SevenNet-l3i5 (machine-learned potential) run on CaF₂HfO₂ in R3m finished: elastic stiffness constant C44 = 76.01 GPa, ν (Hill average) = 0.305, polycrystalline longitudinal elastic wave velocity v_l = 5.571 km/s, aggregate shear-wave velocity V_S = 2.952 km/s, Debye characteristic temperature from elastic data = 423.0 K
MACE-MPA-0 (machine-learned potential) run on magnesium cadmium zinc oxide (MgCdZnO₃) in P3m1 finished: elastic stiffness constant C44 = 53.62 GPa
GGA-PBE run on magnesium germanium nitride in P3m1 finished: elastic stiffness constant C44 = 54.70 GPa
PET-OMAD-S (machine-learned potential) run on intermetallic AgInSn in P3m1 finished: elastic stiffness constant C44 = 22.43 GPa, ν (Hill average) = 0.408, polycrystalline longitudinal elastic wave velocity v_l = 2.972 km/s, aggregate shear-wave velocity V_S = 1.171 km/s, Debye characteristic temperature from elastic data = 139.7 K
GGA-PBEsol run on CaClPSr in P4/mmm finished: elastic stiffness constant C44 = 22.79 GPa, ν (Hill average) = 0.218, polycrystalline longitudinal elastic wave velocity v_l = 5.210 km/s, aggregate shear-wave velocity V_S = 3.127 km/s, Debye characteristic temperature from elastic data = 347.3 K
GGA-PBE run on Pb₃SeSnTe₃ in P4/mmm (remark: doubtful) finished: elastic stiffness constant C44 = 15.03 GPa, ν (Hill average) = 0.240, polycrystalline longitudinal elastic wave velocity v_l = 3.158 km/s, aggregate shear-wave velocity V_S = 1.846 km/s, Debye characteristic temperature from elastic data = 189.0 K
PET-OMat-S+D3(BJ) (machine-learned potential) run on Ga2TeS in R3m finished: elastic stiffness constant C44 = 7.35 GPa, ν (Hill average) = 0.263
SevenNet-0+D3(BJ) (machine-learned potential) run on Sc4Zr2TiO12 in R-3 finished: elastic stiffness constant C44 = 105.4 GPa, largest normal-mode wavenumber at the simulation cell's Brillouin-zone center = 718.6 cm^-1, excess enthalpy over a mechanical mixture of R-3 Sc₄Ti₃O₁₂ and R-3 Sc₄Zr₃O₁₂ = 18.29 meV/atom
PET-OMat-S (machine-learned potential) run on intermetallic Ni₆Cu₂AgIn₃ in P-6m2 finished: elastic stiffness constant C44 = 31.89 GPa, largest normal-mode wavenumber at the simulation cell's Brillouin-zone center = 285.9 cm^-1, excess enthalpy over a mechanical mixture of P-6m2 Ni₂AgIn and P-6m2 Ni₂CuIn = 3.643 meV/atom, ν (Hill average) = 0.338, polycrystalline longitudinal elastic wave velocity v_l = 4.534 km/s, aggregate shear-wave velocity V_S = 2.243 km/s
SevenNet-l3i5 (machine-learned potential) run on BiFeO₆RuTi in R3 finished: elastic stiffness constant C44 = 22.57 GPa, largest normal-mode wavenumber at the simulation cell's Brillouin-zone center = 549.9 cm^-1, excess enthalpy over a mechanical mixture of R3 TiBiRu₂O₆ and R3 TiBiFe₂O₆ = -5.338 meV/atom, ν (Hill average) = 0.399, polycrystalline longitudinal elastic wave velocity v_l = 5.014 km/s, aggregate shear-wave velocity V_S = 2.052 km/s
EAM (force field) run on NiAgCu2 in I-4m2 finished: elastic stiffness constant C44 = 39.95 GPa, ν (Hill average) = 0.415
PET-MAD-S 1.6+D3(BJ) (machine-learned potential) run on yttrium lutetium vanadium oxide (YLuV₂O₈) in I-4m2 finished: elastic stiffness constant C44 = 48.79 GPa